* LiAlB4 (space group P6/mmm): DFT-r2SCAN theoretical density 2.47 g cm⁻³, E<sub>compound</sub> − E<sub>competing</sub> phases 66 meV atom⁻¹, atomisation energy per atom 5.13 eV per atom, density of states at the Fermi level 0.19 per eV per atom